First-principles data

According to r2SCAN+U, CdCoF6 in R-3 has an electron mass (in the ab plane) of 24 m_e.
At the r2SCAN level, NiPtRh6 in #12 shows a mean Bader basin volume (Ni) of 10.4 Å³, a mean Bader basin volume (Rh) of 13.8 Å³ and a mean Bader basin volume (Pt) of 15.6 Å³.